When Ru(chd) adsorbed on Ru(0001) (chd: 1,3-cyclohexadiene) is calculated with rev-vdW-DF2, the shortest Ru_ads–Ru_surf distance is 2.36 Å, the longest intra-adsorbate Ru-C bond length is 2.23 Å and the longest C-C bond length in the adsorbate is 1.55 Å.